Calculated properties

double perovskite Cs2AgGaBr6 was studied in r2SCAN+rVV10, where its bulk modulus equals 31 GPa.